Zn4Se2STe (No. 6) / GGA-PBEsol / harmonic mean of the directional hole effective masses: 0.234 mₑ
Mn2SiMoO7 (No. 8) / GGA-PBEsol / harmonic mean of the directional hole effective masses: 1.381 mₑ / largest atomic spin magnetic moment: 4.294 μ_B
SnMgO2 (No. 99), on the lattice of CdSnO2 / rVV10 / harmonic mean of the directional hole effective masses: 1.170 mₑ
orthorhombic silicon disulfide, -2.25% uniaxial strain along [010] / PBE+D3(BJ) / harmonic mean of the directional hole effective masses: 1.492 mₑ / energy difference ΔE with respect to the unstrained lattice: 0.237 meV per atom / uniaxial stress (+ tensile, − compressive): -0.125 GPa
SiCO4 (No. 5) / GGA-PBE (remark: doubtful) / harmonic mean of the directional hole effective masses: 5.778 mₑ
smithsonite (zinc carbonate), +1.5% biaxial strain in the (0001) plane / DFT-LDA / harmonic mean of the directional hole effective masses: 1.663 mₑ
BaSr2Sn3O9 (P4/mmm), -1.5% biaxial strain in the (001) plane / GGA-PBE / harmonic mean of the directional hole effective masses: 1.465 mₑ
yttrium indium oxide (No. 155) / r²SCAN (remark: doubtful) / harmonic mean of the directional hole effective masses: 2.558 mₑ
LuOCl (P4/nmm) / r2SCAN+rVV10 (remark: doubtful) / harmonic mean of the directional hole effective masses: 1.073 mₑ
Ta2LiKO6 (No. 155) / GGA-PBEsol / harmonic mean of the directional hole effective masses: 2.163 mₑ
Mo2SSe3 (No. 44) / r²SCAN / harmonic mean of the directional hole effective masses: 0.862 mₑ
Zn4CdMg3O8 (No. 6), +1% uniaxial strain along [001] / GGA-PBEsol / harmonic mean of the directional hole effective masses: 0.669 mₑ / energy difference ΔE with respect to the unstrained lattice: 0.518 meV per atom / uniaxial stress (+ tensile, − compressive): 1.462 GPa
Mg2TiSiO6 (R3) / mBJ (remark: doubtful) / harmonic mean of the directional hole effective masses: 2.034 mₑ
TiSiO4 (Pnc2), -1% biaxial strain in the (001) plane / GGA-PBE / harmonic mean of the directional hole effective masses: 1.563 mₑ / energy difference ΔE with respect to the unstrained lattice: 3.463 meV per atom / avg. in-plane stress (+ = tension): -5.548 GPa
In4AlAs5 (R3m) / r2SCAN+D3(BJ) / harmonic mean of the directional hole effective masses: 0.086 mₑ
Zn2SSe (P3m1), +1.6% biaxial strain in the (0001) plane / DFT-LDA / harmonic mean of the directional hole effective masses: 0.329 mₑ
InScY2N4 (No. 10), -1.6% biaxial strain in the (001) plane / r²SCAN / harmonic mean of the directional hole effective masses: 0.484 mₑ
NbTaLiNaO6 (No. 146) / vdW-DF-cx / harmonic mean of the directional hole effective masses: 2.314 mₑ
CuNaO (No. 123) / GGA-PBEsol (remark: doubtful) / harmonic mean of the directional hole effective masses: 1.861 mₑ
Ga2Al3As5 (I-4m2), at 6 GPa / PW91 / harmonic mean of the directional hole effective masses: 0.206 mₑ
SnZnLi2S4 (No. 121) / SCAN (remark: doubtful) / harmonic mean of the directional hole effective masses: 0.652 mₑ
K4Cl3Br (R-3m), +3% biaxial strain in the (0001) plane, other dimensions held / RPBE+D3 / harmonic mean of the directional hole effective masses: 2.598 mₑ
cubic perovskite calcium titanate / DFT-LDA (remark: doubtful) / harmonic mean of the directional hole effective masses: 1.138 mₑ
Ca5As3H (P63/mcm), -2% biaxial strain in the (0001) plane / GLLB-SC / harmonic mean of the directional hole effective masses: 0.246 mₑ